{"compound": "WPt2", "space_group": "Immm", "system": "+2% biaxial strain in the (001) plane", "method": "PET-OMAD-S (machine-learned potential)", "frequency of the lowest Γ-point optical mode (negative values denote imaginary frequencies) [cm^-1]": 98.59}
{"compound": "L12 VPd3", "system": "+0.75% strain applied along the [111] axis", "method": "HSE06 hybrid DFT", "remark": "not the ground state; doubtful", "magnetic moment [Bohr magnetons per atom]": 0.54}
{"compound": "GaAlP2", "space_group": "R-3m", "system": "+3% biaxial strain in the (0001) plane", "method": "DFT (PBEsol)", "strain perpendicular to the (0001) plane [%]": -1.046}
{"compound": "RhPt2Ga2", "space_group": "#164", "method": "DFT-LDA", "electronic density of states near the Fermi level (within about 0.2 eV) [states/eV per atom]": 0.206, "Voigt–Reuss–Hill shear modulus [GPa]": 64.69, "Young's modulus E in the Hill approximation [GPa]": 174.7, "C11 [GPa]": 287.2, "C12 [GPa]": 151.4, "C13 [GPa]": 147.3}
{"compound": "PbCdSn2Se4", "space_group": "#12", "method": "HSE06 hybrid DFT", "calculated bandgap [eV]": 0.74}
{"compound": "IrIn2", "space_group": "C2/m", "system": "+1.5% biaxial strain in the (001) plane", "method": "r2SCAN meta-GGA", "remark": "without LO-TO splitting", "highest-frequency Γ mode without LO–TO splitting [cm^-1]": 179}
{"compound": "Ga2InB2P5", "space_group": "#8", "method": "DFT (PBEsol)", "mean atomic volume [Å^3/atom]": 17.1}
{"compound": "BaGe2", "space_group": "R-3m", "system": "on the lattice of SrGe2", "method": "DFT (PBEsol)", "electronic density of states near the Fermi level (within about 0.2 eV) [states/eV per atom]": 0.253, "avg. Fermi velocity vF [10⁵ m/s]": 3.935, "ħω_p,c [eV]": 2.186, "product of resistivity and electron mean free path along the c direction [10⁻¹⁶ Ω m²]": 50.53}
{"compound": "Cu2HgSnTe4", "space_group": "I-42m", "method": "r²SCAN+rVV10", "calculated bandgap [eV]": 0.00}
{"compound": "Na2TiCrSe4", "space_group": "#10", "method": "r2SCAN meta-GGA", "mean atomic volume [Å^3/atom]": 21.2}
{"compound": "Ga5AlP6", "space_group": "Pmm2", "method": "r2SCAN meta-GGA", "mean atomic volume [Å^3/atom]": 20.3}
{"compound": "Sn7GeAs8Se8", "space_group": "P2", "system": "at 1 GPa", "method": "DFT-LDA", "calculated direct band gap [eV]": 1.147}
{"compound": "MgScZn2", "space_group": "Fm-3m", "method": "DFT (PBEsol)", "intrinsic resistivity at 300 K [uOhm cm]": 10.0}
{"compound": "4H-stannic sulfide", "space_group": "#186", "system": "under an applied pressure of 4 GPa", "method": "r²SCAN+D3(BJ)", "volume change [%]": -9.010}
{"compound": "TaMoN2", "space_group": "#36", "method": "DFT (PBEsol)", "formation energy from the elements [eV/atom]": -0.95}
{"compound": "Cd2GeS4", "space_group": "#82", "system": "lattice fixed to that of Cd2GeSe4", "method": "PET-MAD-S 1.6 (machine-learned potential)", "remark": "without LO-TO splitting", "highest-frequency Γ mode without LO–TO splitting [cm^-1]": 343}